Formula, Case, Theory, Remark, Result
amorphous SiO2 surface with 4.1 OH groups per nm² after chemisorption of Mo(CO)6 as Mo(CO)5* with elimination of CO, "H2 adsorbed, 1.45 nm² cell, gas at 10 Pa", transition-state theory on optB88-vdW//r²SCAN+rVV10, not checked against measurements; one patch of a glass that a learned potential made; the slab has a lower form, "base-10 logarithm of the equilibrium fractional coverage of the intact adsorbate at 250 °C, without reactions -6.0"
N on O's site in amorphous Ga-Zn oxide (Ga:Zn = 1:5), "at an O site originally bonded to Zn at 1.85 Å, Zn at 1.94 Å, Zn at 2.02 Å, Zn at 2.44 Å, Fermi level at the conduction band minimum, against ½N2 and ½O2", HSE, "a learned potential made the glass; not checked against measurements, and a related check on crystals missed; one site in one model", formation energy at charge +1 5.05 eV
bare C54-TiSi2(001), "reaction HfCpCl3 → HfCl3* + C5H5* (HfCpCl3 = trichloro(cyclopentadienyl)hafnium), 1.57 nm² cell", optB88-vdW//r²SCAN+rVV10, r2SCAN+rVV10 missed its lab check on barriers; a higher saddle may lie on the way; includes a rearrangement of the surface; other bonds change too; the slab has a lower form, barrier height measured from the adsorbed state 0.45 eV
gas-phase reaction Si(CH3)2(N(CH3)2)2 + SiH(NH2)3 → SiH(CH3)2(N(CH3)2) + Si(NH2)3(N(CH3)2), second reactant: a molecular model of a hydride on nitride; surface modeled: silicon nitride, r²SCAN-D4//ωB97X-D3(BJ), not checked against measurements, enthalpy of reaction at 298 K -1.6 kJ mol⁻¹
Ru(0001)-(2×2) with 0.25 ML of O in hcp sites, "N atom (in C4H12N2Si; bonded to 2 C and Si) of reacted SiH2(NMe2)2 (split into C4H12N2Si (on O and Ru) and 2 × H (on Ru)), coverage 0.99 per nm²", PBEsol ΔSCF on r²SCAN+rVV10 geometries, not checked against measurements; other products may be lower, "core-level N 1s binding-energy shift (relative to N bonded to 2 C and Si in gaseous SiH2(NMe2)2, after adding the adsorbate-free surface's work function) -0.66 eV"
InGaZnO4 quenched into the amorphous state at 270 K ps⁻¹, "O atom (bonded to 2 Ga and 2 Zn at 1.99 to 2.19 Å), defect-free, quenched sample 6", r²SCAN, such values missed their lab check; a learned potential made the glass, ¹⁷O QCC (C_Q) 2.38 MHz; η (EFG) 0.89
clean Mo(110) surface, "Mo(CO)6 adsorbed on a full inhibitor layer of butylamine (bound by BuNH2 → C4H10N* + ½ H2; 5.9 per nm²), less one molecule per cell,, 1.54 nm² cell, gas at 10 Pa", transition-state theory on r²SCAN+rVV10, not checked against measurements; it binds more strongly between the inhibitors; its electronic state is in doubt; with estimated vibrations, "base-10 logarithm of the equilibrium fractional coverage of the intact adsorbate at 250 °C, without reactions -8.2"
RhO(chd) adsorbed on Rh(111), "chd: 1,3-cyclohexadiene", rev-vdW-DF2, -, Bader charge on the adsorbate (net) -0.33 e; work function shift on adsorption at 1 adsorbate per 1.01 nm² -1.19 eV; ω_max of the adsorbate (harmonic) 3094 cm-1
third transition state in the aqueous cleavage of the Al-O bond of [Al(OH)3-OSi(OH)3]⁻ (a cluster model of a silicate of Al) by H3PO4, "3 further explicit waters, etchant at 1 mol/L, a path on which the metal first binds the new group; at this point: Al-O breaks", ωB97M-V/SMD//B3LYP-D4, -, Al–O(leaving group) Wiberg bond index 0.13; IAO-derived charge of the aluminum center 1.51 e; net atomic charge of the leaving O from IAO population analysis -0.90 e
a-InGaZnO (In:Ga:Zn = 2:1:1), "O atom (bonded to 2 In, 1 Ga and 1 Zn; 3.34 Å from the defect) at an O vacancy holding one H (charge +1; as H on metal; the missing O was bonded to 2 Ga and 1 Zn; nearest metals Ga at 1.9 Å, Zn at 1.9 Å, Ga at 2.4 Å, Ga at 2.4 Å and Ga at 3.4 Å)", LAK on r²SCAN geometries, such values missed their lab check; a learned potential made the glass, ¹⁷O QCC (C_Q) 2.38 MHz
capture of a free electron by vapor-phase HfCl(NH2) with dissociation to HfCl⁻ + NH2, -, B2GP-PLYP-D3(BJ)//ωB97X-D3(BJ), not checked against measurements; the spin-orbit correction may lower a closed shell slightly too much, minimum energy thermochemically required for the reaction at 0 K 4.24 eV
Si(100)-(2×1) with the dangling bond of every dimer atom saturated by one H, "C atom (in C6H19AlN3; bonded to 3 H and N; C-N 1.45 Å; one of 4 alike) of reacted Al(NMe2)3 (turned into C6H19AlN3 (with H from the slab, on Si)), coverage 0.85 per nm²", r²SCAN ΔSCF on r²SCAN+rVV10 geometries, "its lab check passed, but had no case like this; other products may be lower", "EB(C 1s) (adsorbate-free surface E_vac = 0, calibrated to one experimental line) 290.19 eV"